First-principles data

Task: estimate the SCAN+rVV10 result for NbLa$_3$O$_7$ (space group Cmcm, orthorhombic).
Answer: formation energy from the elements -3.72 eV per atom

Q: What does PBEsol give for ZrSrSi$_2$O$_7$ (space group C2, monoclinic)?
A: The formation energy from the elements is -3.13 eV per atom.